Simulation summary

crystal, space group, lab value, theory, remark, result
rhombohedral FeTi2N, #166, -, r2SCAN, -, crystallographic density D_x 5.694 g/cm^3; mean nearest-neighbour (NN) spacing 2.225 Å; unit cell dimension a 2.928 Å; unit-cell parameter c 19.52 Å; mean distance between the iron site and the 12 closest atoms 2.785 Å
rhombohedral V3Te4, #148, -, PET-OMat-S (machine-learned potential), without LO-TO splitting, top zone-centre optical mode 262 1/cm
cubic CuZn3O4, #215, -, PBEsol, -, bulk elastic modulus 144 GPa
brookite TiO2, -, "TiO2 (anatase, I41/amd): hole mass = 0.8 m_e", SCAN, -, hole effective mass (harmonic mean over directions) 1.507 mₑ